DFT results

Ca2In2S5 in P-3m1 by r²SCAN+rVV10 → exfoliation energy per unit area 16.7 meV/Å^2, exfoliation energy 26 meV per atom, monolayer ionization energy 5.89 eV, monolayer electron affinity 4.54 eV, layer thickness d (between outermost atomic centres) 13.18 Å
AsSb2Se in Cm by r²SCAN+rVV10 → exfoliation energy per unit area 41.5 meV/Å^2, exfoliation energy 181 meV per atom, monolayer density of states at the Fermi level 0.41 per eV per atom, vacuum level difference between the two sides of the monolayer 0.14 eV, layer thickness d (between outermost atomic centres) 2.74 Å